DFT results

Sc2TiO5 (space group Cmc21)
functional: r2SCAN0
net magnetic moment: 0.00 μB/atom

RbNaPbO3 (space group Cmcm), (131) facet
functional: r2SCAN
surface energy: 0.56 J/m2

tetragonal silver gallium sulfide
functional: HSE06+D3
bulk modulus in HSE06: 73 GPa
shear modulus in HSE06: 20 GPa
Young's modulus in HSE06: 56 GPa
mean sound speed: 2.318 km/s
shear modulus of the softest plane and direction: 12.3 GPa
experiment: bulk modulus = 60 GPa (isothermal, static compression), shear modulus = 19 GPa, Young's modulus = 52 GPa

NiAs-type titanium monoantimonide (space group P63/mmc), non-spin-polarized
functional: r2SCAN
shear modulus: 50.7 GPa
Young's modulus: 130 GPa